amorphous InGaZnO4, Zn atom (neighbours O at 1.98, 2.03, 2.04 and 2.14 Å; H at 1.71 Å; nearest metal Ga at 2.84 Å; 1.71 Å from the defect) at interstitial H (charge -1; as H on metal; nearest metals Zn at 1.7 Å, Ga at 1.8 Å, Zn at 2.7 Å, Ga at 2.9 Å and Zn at 3.0 Å) by HSE06 on r2SCAN geometries (remark: such values missed their lab check; a learned potential made the glass; usually not the lowest form at this charge) -> ⁶⁷Zn quadrupolar coupling constant C_Q -14.6 MHz, η (EFG) 0.79